{"compound": "metallic rhodium", "space_group": "Fm-3m, no. 225", "system": "(111) cleavage with Cd replacing Rh atoms at the fracture plane, 4.0 Cd per nm² or 1 per 4 primitive cells of the plane, neutral cell, cut between atomic planes 2.19 Å apart", "method": "RPBE on rescaled r2SCAN geometries", "remark": "not checked against measurements; may be of another magnetic state", "change in work of separation per Cd solute atom vs. the undoped crystal, without surface relaxation [eV]": -0.77, "σ_max of the rigid traction–separation curve (estimated at the r²SCAN peak position) [GPa]": 25.7, "estimated change in peak cohesive stress (σ_max − σ_max,pure)/σ_max,pure at the r2SCAN peak-traction opening [%]": -13.9}